Calculated properties

When tetragonal ZrAl3(001) grown on cubic SrTiO3(100) is calculated with r²SCAN+rVV10, the shortest film–substrate distance is 1.93 Å and the interfacial dipole shift is 0.174 eV.

We ran r²SCAN+rVV10 on I4/m Ti5Se4(110) on I4/mmm Li2CN2(100) and found that its shortest film–substrate distance is 2.23 Å and its interfacial dipole shift is 1.09 eV.

When face-centered cubic Au(110) grown on orthorhombic Ba3P4(110) is calculated with r²SCAN+rVV10, the shortest film–substrate distance is 2.35 Å and the interfacial dipole shift is 2.21 eV.

When Pca21 Bi2MoO6(100) on P63/mmc WSe2(0001) is calculated with r²SCAN+rVV10, the shortest film–substrate distance is 3.12 Å and the interfacial dipole shift is 0.175 eV.

When rock-salt NbN(100) grown on tetragonal AlGaAs2(112) [zincblende (110)] is calculated with r²SCAN+rVV10, the shortest film–substrate distance is 2.68 Å and the interfacial dipole shift is -1.78 eV.

We ran r²SCAN+rVV10 on Pm-3n Nb3Te(100) on Pnma GeSe(001) and found that its shortest film–substrate distance is 2.49 Å and its interfacial dipole shift is -0.504 eV.

We ran r²SCAN+rVV10 on Pm-3m PdCu3(111) on P63/m Ca5P3O12F(0001) and found that its shortest film–substrate distance is 2.12 Å and its interfacial dipole shift is 1.44 eV.

We ran r²SCAN+rVV10 on tetragonal InBi(001) grown on orthorhombic AlGaN2(010) [wurtzite (10-10)] and found that its shortest film–substrate distance is 2.50 Å and its interfacial dipole shift is -0.365 eV.

When tetragonal BaNb4O6(001) grown on cubic CdS(100) is calculated with r²SCAN+rVV10, the shortest film–substrate distance is 2.31 Å and the interfacial dipole shift is -0.752 eV.

We ran r²SCAN+rVV10 on face-centered cubic Pt(100) grown on orthorhombic Ba3P4(110), coincidence cell 3 and found that its shortest film–substrate distance is 2.23 Å and its interfacial dipole shift is 2.73 eV.

We ran r²SCAN+rVV10 on Pm-3m SrTl(100) on R3m GeTe(11-20) and found that its shortest film–substrate distance is 2.65 Å and its interfacial dipole shift is -1.96 eV.

When GdFeO3-type SrRuO3(100) grown on cubic ZrOS(110) is calculated with r²SCAN+rVV10, the shortest film–substrate distance is 2.16 Å and the interfacial dipole shift is -0.911 eV.

We ran r²SCAN+rVV10 on rock-salt NbN(100) grown on zircon-type HfSiO4(110) and found that its shortest film–substrate distance is 2.13 Å and its interfacial dipole shift is -0.708 eV.

We ran r²SCAN+rVV10 on cubic YIr2(110) grown on orthorhombic Sb2S3(101), coincidence cell 2 and found that its shortest film–substrate distance is 2.21 Å and its interfacial dipole shift is -0.638 eV.

We ran r²SCAN+rVV10 on trigonal ZrTe2(0001) grown on orthorhombic Zn2SnO4(011) [spinel (111)], coincidence cell 2 and found that its shortest film–substrate distance is 2.93 Å.

When cubic YPd3(100) grown on orthorhombic CaH2(001) is calculated with r²SCAN+rVV10, the shortest film–substrate distance is 1.74 Å and the interfacial dipole shift is 2.40 eV.

We ran r²SCAN+rVV10 on face-centered cubic Pt(100) grown on tetragonal AgInS2(110) and found that its shortest film–substrate distance is 2.29 Å and its interfacial dipole shift is 0.704 eV.

We ran r²SCAN+rVV10 on I41/amd WB(001) on R3m InGaZnO4(11-20) and found that its shortest film–substrate distance is 1.37 Å and its interfacial dipole shift is 0.0664 eV.

We ran r²SCAN+rVV10 on face-centered cubic Rh(110) grown on rhombohedral TiNb3O6(10-11) and found that its shortest film–substrate distance is 2.03 Å and its interfacial dipole shift is 0.0769 eV.

When hexagonal MoC(10-10) grown on monoclinic Al2O3(100) is calculated with r²SCAN+rVV10, the shortest film–substrate distance is 2.08 Å and the interfacial dipole shift is 0.297 eV.

We ran r²SCAN+rVV10 on hexagonal TiB2(10-12) grown on hexagonal AuSn(10-11), coincidence cell 2 and found that its shortest film–substrate distance is 2.15 Å.

We ran r²SCAN+rVV10 on rhombohedral MgB9N(0001) grown on orthorhombic PdF4(100) and found that its shortest film–substrate distance is 1.38 Å.

We ran r²SCAN+rVV10 on cubic LaTe(100) grown on tetragonal BPO4(100) and found that its shortest film–substrate distance is 2.44 Å and its interfacial dipole shift is -1.55 eV.

When R-3m Bi(0001) on P-421c Pd4Se(100) is calculated with r²SCAN+rVV10, the shortest film–substrate distance is 2.65 Å and the contact potential difference Φ(Bi) − Φ(Pd4Se) is -0.655 eV.